DFT results

Nb1 W4(123̄5) surface (R3̄m, rhombohedral)
functional: r2SCAN meta-GGA
specific surface energy: 3.56 J m-2

MgSe2O5 (Pbcn)
functional: HSE06 hybrid DFT
calculated bandgap energy: 4.40 eV

As23 Ir8 Si1(0 1 1) surface (Pm, monoclinic)
functional: r2SCAN meta-GGA
specific surface energy: 1.37 J m-2

Zn4Se3S (I-42m)
functional: HSE06 hybrid DFT
calculated smallest direct gap: 2.53 eV
calculated E_gap with SO coupling: 2.42 eV
ρ_calc: 4.93 g/cm³
decomposition energy ΔEd (compound minus competing phases): 6 meV/atom